Calculated properties

Q: What does optB88-vdW//rev-vdW-DF2 give for O3* dissociation to O2* + O* on O/Ru(10-15) with an initial coverage of 8.9 O atoms/nm² (1.35 nm² cell) (remark: not checked against measurements; an adsorbed state may be short-lived; it may split as it lands; the layer rearranges into a higher form than its reference, and a lower one may exist; the search may have missed a lower arrangement of the layer)?
A: The reaction energy (each species adsorbed separately) is -2.37 eV.

Q: What does HSE06-D3(BJ)//r2SCAN+rVV10 give for the reaction CH3* + H* → CH4(g) (recombinative desorption) at two top atoms that face each other across a trough (Al-CH3 and As-H) on AlAs(110), otherwise clean (1.36 nm² cell) (remark: not checked against measurements)?
A: The reaction energy (to the separated products) is -0.34 eV, the reaction energy (to the adsorbed products, before desorption) is -0.58 eV and the desorption energy of the gaseous product is 0.25 eV.

Task: estimate the HSE06 ΔSCF on r2SCAN geometries result for the La_Hf-Ta_Hf complex in monoclinic HfO2 (P2_1/c) (charge 0, atom: O with 1 Ta at 1.93 Å, 1 Hf at 2.11 Å and 1 La at 2.44 Å, 1.9 Å from the defect) (remark: such values missed their lab check).
Answer: core-level O 1s binding-energy shift (relative to the same site in the perfect crystal) 0.08 eV and core-level O 1s binding-energy shift (relative to the mean over O's sites in the perfect crystal) -0.18 eV

Task: estimate the ωB97X-D3(BJ) result for the pre-reactive complex for the protonolysis reaction TiCl4 + CH3CH2OH → Ti(CH3CH2O)Cl3 + HCl in the gas phase (singlet).
Answer: entropy at 298 K and 1 bar relative to the separated reactants -148.4 J/(mol K) and total Hirshfeld charge on the first reactant's atoms -0.22 e

Task: estimate the r2SCAN+rVV10 with HSE06 band edges result for a C_i center in ordered Ga0.5Al0.5Sb (P-4m2) (an ordered alloy) (remark: a lower state may be missing; spin-orbit coupling matters here, and is left out).
Answer: transition level above valence band (+1/0) 0.19 eV and transition level below conduction band (+1/0) 0.90 eV

Task: estimate the DD-PBE0 on HSE06 geometries result for the B_Si-Te_Si complex in Si (charge 0, spin 1/2, about Cs symmetry, nucleus: Te with 1 B at 2.40 Å and 3 Si at 2.64 to 2.66 Å, part of the defect, 2.66 Å from the atom with the most spin) (remark: the cell is far too small for this state; sensitive to the k-mesh).
Answer: net spin on the atom (in its Voronoi cell) 0.019 electrons

Task: estimate the r2SCAN-D4/SMD//B3LYP-D4 result for the aqueous reaction between the NH2O⁻ anion and Si(OH)2F-CH2SiH3 (a cluster analogue of SiC or SiCO) that breaks the Si–C linkage (3 further explicit waters, etchant at 1 mol/L, associative path) (remark: this method missed its lab check).
Answer: Gibbs energy of the product complex relative to the separated reactants (25 °C) -100.5 kJ/mol

Q: What does optB88-vdW//rev-vdW-DF2 give for the reaction Si3H8* + F* → SiH3SiH2SiH2* + HF* on Si-terminated PtSi(011) (axes b < a < c) precovered with 5.1 F per nm² (1.58 nm² cell) (remark: not checked against measurements; it may split as it lands; the surface itself rearranges)?
A: The reaction energy (each species adsorbed separately) is 0.73 eV.

Q: What does TASK give for interstitial O near the SiO2/4H-SiC interfaces on both polar faces (0.6 Å into the amorphous SiO2 from interface 2, the C face, (000-1), of 4H-SiC against SiO2, bonded to 1 C + 2 Si at charge +2, bonded to 2 Si at charge -2) (remark: one site in one model; the same calculation in HSE06 missed its lab check)?
A: The effective correlation energy U (charge 0) is 3.83 eV and the effective correlation energy U (charge -1) is -0.13 eV.

Q: What does harmonic transition-state theory on optB88-vdW//rev-vdW-DF2 give for H2O2* → OOH* + H* on Rh(111) already carrying 3.0 × 10¹⁴ PF3/cm² (1.01 nm² cell) (remark: the same calculation in rev-vdW-DF2 missed its lab check on clean surfaces' barriers; any barrier to entering the layer is left out; only an estimate, as no saddle converged; further bonds break past the saddle)?
A: The log10 of the reaction probability per collision from the gas (300 °C, if the layer doesn't block it) is -0.5.

Task: estimate the r2SCAN+rVV10 on r2SCAN geometries result for an extra Ir atom in amorphous SiO2 of ordinary density, built by bond switching (charge +2, Fermi level at mid-gap, mean over cells' lowest sites) (remark: not checked against measurements; the glass is a bond-switching model).
Answer: solution energy (against bulk Ir) 7.52 eV and solution energy (against a free Ir atom) -0.06 eV

Task: estimate the ωB97X-D3(BJ) result for the product complex of the gas-phase ligand exchange InHF2 + BH3 → InH2F + BH2F (singlet).
Answer: In-F distance (bond that the reaction breaks) 2.18 Å, In-F Mayer bond order (bond that the reaction breaks) 0.31, B-H distance (bond that the reaction breaks) 3.72 Å, B-H Mayer bond order (bond that the reaction breaks) 0.00, In-H distance (bond that the reaction forms) 1.69 Å and In-H Mayer bond order (bond that the reaction forms) 0.95

Task: estimate the r2SCAN+rVV10 result for the band of the Ti-N stretch of N bonded to Hf and five Ti (mixed with the motion of the slab's own bonds; one mode per cell) at the reacting site after the step HfCl4 → HfCl3* + Cl* on bare TiN(100) (1.2 nm² cell) (remark: such values missed their lab check in r2SCAN+rVV10; the product may have lower forms).
Answer: harmonic wavenumber 485 cm-1

Task: estimate the TASK on r2SCAN geometries result for In-site-doped InSb (F-43m) with 4.5×10²⁰ Sn atoms per cm³ (3.12% of that sublattice) (periodic array of neutral dopants, at the undoped r2SCAN+rVV10 lattice, no spin-orbit coupling) (remark: the same calculation in HSE06 missed its lab check).
Answer: calculated change in the band gap on doping (between the host-like band edges) -0.087 eV

Task: estimate the LC-ωPBE-D3(BJ)/SMD//B3LYP-D4 with no outer waters result for the aqueous conversion of [Y(NO3)(OH)(H2O)5]⁺ (distorted dodecahedral, singlet, ligand bound by 2 O) to [Y(NO3)(OH)(H2O)6]⁺ (dodecahedral, singlet, ligand bound by 1 O) (balanced by liquid water; ligand, in any protonation state: nitrate) (remark: not checked against measurements).
Answer: standard Gibbs energy change at 25 °C 15.4 kJ/mol

Task: estimate the HSE06 result for the Ga_Si-O_C complex in 4H-SiC (in its lowest form at each charge) (remark: not checked against measurements).
Answer: transition level above the valence band top at a hydrostatic volume change of -1.5% (0/-1) 2.974 eV, transition level above the valence band top at a hydrostatic volume change of +1.5% (0/-1) 2.897 eV, transition level above the valence band top at +2% biaxial strain in the (001) plane (0/-1) 2.804 eV, transition level above the valence band top at -1% strain under uniaxial stress along [100] in the most favourable orientation (0/-1) 2.797 eV and transition level above the valence band top at +1% strain under uniaxial stress along [100] in the most favourable orientation (0/-1) 2.851 eV

Task: estimate the r2SCAN+rVV10 on r2SCAN geometries result for an interstitial Rh atom in amorphous hydrogenated silicon carbonitride, a-SiCN:H, containing 21 at.% H (mean over cells' lowest sites) (remark: not checked against measurements; the glass is a bond-switching model; the guest binds to a flaw of the glass in some cells).
Answer: transition level above valence band (+3/+1) 0.10 eV and transition level above valence band (+1/-1) 0.91 eV

Q: What does r2SCAN+rVV10 on rescaled rev-vdW-DF2 geometries give for Zr_Mo in Mo(111) (site depth 2.5 Å) (remark: the same calculation in rev-vdW-DF2 missed its lab check on pure metals)?
A: The substitution energy (Zr taken from solid Zr, Mo returned to solid Mo) is 0.27 eV and the segregation energy (from the like site 5.2 Å deep, negative if this site is favored) is 0.13 eV.

Task: estimate the G0W0@ωB97X-D3(BJ)//ωB97X-D3(BJ) result for gaseous PdCp(OH) (name: (cyclopentadienyl)(hydroxo)palladium) (remark: not checked against measurements; a ground state's spin is unsure).
Answer: binding energy of occupied level 1 (counted from the highest, with levels of like energy grouped) 7.8 eV, binding energy of occupied level 2 (counted from the highest, with levels of like energy grouped) 9.0 eV, binding energy of occupied level 3 (counted from the highest, with levels of like energy grouped) 9.0 eV, binding energy of occupied level 4 (counted from the highest, with levels of like energy grouped) 9.8 eV, binding energy of occupied level 5 (counted from the highest, with levels of like energy grouped) 9.8 eV and binding energy of occupied level 6 (counted from the highest, with levels of like energy grouped) 10.0 eV

Task: estimate the r²SCAN result for the Be_Ga-S_O complex in β-Ga2O3 (C2/m) (charge +1, on the Ga site with 4 O at 1.84 to 1.87 Å and the O site with 3 Ga at 1.84 to 1.94 Å).
Answer: Bader charge of O (one atom 4.0 Å from the defect's centre) -1.30 e, Bader charge of O (one atom 4.1 Å from the defect's centre) -1.30 e, Bader charge of Ga (one atom 4.4 Å from the defect's centre) 1.95 e and Bader charge of O (one atom 5.3 Å from the defect's centre) -1.28 e

Task: estimate the r²SCAN result for hafnium boride (HfB2) (P6/mmm) (AlB2-type structure, in tension along [0001], other stresses relaxed) (remark: not checked against measurements).
Answer: engineering tensile strain at the peak stress 32.5 %

Q: What does ωB97X-D3(BJ) give for gaseous Zr(OMe)4(NCMe)⁻ (doublet, rearranged, anion of: (acetonitrile)tetramethoxozirconium)?
A: The zero-point energy is 5.716 eV.

Q: What does RPBE//rev-vdW-DF2 give for the elementary step CH3CH2CH2CH* → CH3CH2CH2C* + H* on the Al/Cu-terminated θ-CuAl2(101) surface (remark: not checked against measurements)?
A: The reaction energy (each species adsorbed separately) is 0.46 eV.

Task: estimate the r²SCAN result for C-doped BP (F-43m, 3.12% of B sites substituted, 1.3×10²¹ cm⁻³) (periodic array of neutral dopants, at the undoped r2SCAN lattice) (remark: not checked against measurements).
Answer: mean linear lattice strain if the cell were freed -0.213 %, linear lattice strain per dopant density -1.59 Å³ and calculated change in the band gap from the dopants' lattice strain alone -0.009 eV